Calculated properties

With DFT-HSE06, we obtain for 4H-ZnS [P63mc] (-1% uniaxial strain parallel to [11-20]) a calculated lowest direct band-gap energy E_dir of 3.409 eV. Experiment gives unstrained ZnS (4H, P63mc) a band gap of 3.85 eV.

With SCAN, we obtain for tetragonal RbLiSe (rubidium lithium selenide) [P4/nmm] a cell volume per atom of 26.4 A^3/atom.

Calculations on Na2MnSnCl6 [R3] (on the lattice of Na2MnSnBr6) with rSCAN yield a magnetization M of 0.50 μB per atom.

Calculations on MgTaAu2 [P4/mmm] (on the lattice of MgTaIr2) with DFT-PBEsol yield a density of electronic states g(E) within roughly 0.2 eV on either side of the Fermi level of 0.540 states/eV per atom, a Fermi-surface average of v_F of 6.736 10⁵ m/s, a direction-averaged Drude plasma frequency of 6.926 eV, a Drude ħω_p (ab-plane component) of 7.607 eV, an intraband plasma frequency ω_p (E ∥ c) of 5.306 eV and a mean ρ_0 × λ over crystal directions of 7.753 10⁻¹⁶ Ω m².

Calculations on rhombohedral Ti3S5Se [R3] with rVV10 yield a softest optical mode frequency at q = 0 (negative if unstable) of 85.45 cm⁻¹.

Calculations on orthorhombic Ba2CdSb2 (barium cadmium antimonide) [Cmc21] with DFT-HSE06 yield a cell volume per atom of 38.4 A^3/atom.

With DFT-r2SCAN, we obtain for orthorhombic Mg2Ge (magnesium germanide) [Pnma] a density of electronic states g(E) within roughly 0.4 eV on either side of the Fermi level of 0.152 states/eV per atom, a Hill-averaged shear modulus G_H of 29.37 GPa, a Young's modulus E in the Hill approximation of 75.42 GPa, a total-energy difference E − E_Fm-3m of 94.96 meV atom⁻¹, an isotropic Poisson ratio (VRH) of 0.284 and a longitudinal sound velocity v_l (polycrystalline) of 5.362 km/s. Experimentally, Mg2Ge (Fm-3m) has a shear modulus of 46.8 GPa (Voigt average from measured stiffnesses).

With DFT-PBEsol, we obtain for tetragonal ScGaAlN3 (scandium gallium aluminum nitride) [I4mm] ((110) in-plane biaxial strain of +1.5%) an E(ε) − E(0) of 5.230 meV atom⁻¹ and a half-trace of the in-plane stress tensor (compression negative) of 5.664 GPa.